TaNb2Mo3 in P4/mmm, (110) surface, 6.8 Å film
functional: r²SCAN+SOC
calculated energy gap: 0.00 eV

(11-20)-oriented GaZnTa4C2 surface in P-6m2, 6.2 Å film
functional: hybrid DFT (HSE06)
calculated energy gap: 0.00 eV

Ti2Cr in I4/mmm, (101) surface, 5.8 Å film
functional: DFT (LDA)
calculated energy gap: 0.00 eV

SnAuNiSb, (11-20) film, about 10 Å thick (on the ordered crystal's own axes), with Pb for the outermost Sn
functional: DFT (LDA)
calculated energy gap: 0.00 eV

Zn2HgMgSe3S in Cm
functional: hybrid DFT (HSE06)
calculated energy gap: 1.85 eV

(100)-oriented TiZr3N4 surface in I4/mmm, 4.5 Å film
functional: hybrid DFT (HSE06)
calculated energy gap: 0.00 eV

Nb3MoCo2Cu2 in P4mm
functional: HISS
calculated energy gap: 0.00 eV

MgHgSe2 in Cm
functional: DFT (PBEsol)
calculated energy gap: 0.55 eV

TiTe4, (110) film, about 14 Å thick, with S for the outermost Te
functional: DFT (LDA)
calculated energy gap: 0.00 eV

RhTa8 in I4/mmm
functional: EV93
calculated energy gap: 0.00 eV

YAu2Al2 in I4/mmm, (100) surface, 6.1 Å film
functional: DFT (r2SCAN)
calculated energy gap: 0.00 eV

Sn4GeSSe9 in Cm, sheet, 2 layers
functional: r²SCAN+D3(BJ)
calculated energy gap: 0.73 eV

(11-20)-oriented Zn4BeS5 surface in R3m, 3.7 Å film
functional: hybrid DFT (HSE06)
calculated energy gap: 4.26 eV

TaIr3 in R-3m, (0001) surface, 11.1 Å film
functional: DFT (PBEsol)
calculated energy gap: 0.00 eV

(010)-oriented lithium monophosphide surface in P21/c, 9.8 Å film
functional: DFT (r2SCAN)
calculated energy gap: 0.00 eV

(11-20)-oriented ZnCd3S2Te2 surface in P3m1, 8.5 Å film
functional: hybrid DFT (HSE06)
calculated energy gap: 2.43 eV

(010)-oriented Na2K3I5 surface in Immm, 10.3 Å film
functional: DFT (r2SCAN)
calculated energy gap: 4.58 eV

(10-10)-oriented Cu4Mn3Ge2 surface in P-62m, 17.9 Å film
functional: r²SCAN+rVV10
calculated energy gap: 0.00 eV

(110)-oriented baddeleyite-type TaNO surface, 3.5 Å film
functional: hybrid DFT (HSE06)
calculated energy gap: 2.85 eV
experiment: bulk TaNO (P21/c): band gap = 2.5 eV (approximate value)

(001)-oriented manganese dioxide surface in Fd-3m, 6.0 Å film
functional: hybrid DFT (HSE06)
remark: not the ground state
calculated energy gap: 2.53 eV
experiment: bulk MnO2 (β): band gap = 0.26 eV (thermal gap from intrinsic conduction, intrinsic conductivity vs temperature)

Ba2AuP in R-3m, (11-20) surface, 13.9 Å film
functional: hybrid DFT (HSE06)
calculated energy gap: 1.02 eV

LaAg5Zn7 in C2, (100) surface, 4.6 Å film
functional: hybrid DFT (HSE06)
calculated energy gap: 0.00 eV

(100)-oriented NiSc3C4 surface in Immm, 3.4 Å film
functional: hybrid DFT (HSE06)
calculated energy gap: 0.00 eV
experiment: bulk NiSc3C4 (Immm): band gap = 0 eV (a metal, no gap)

(010)-oriented Mo6WNb3 surface in P21/m, 6.7 Å film
functional: DFT (PBEsol)
calculated energy gap: 0.00 eV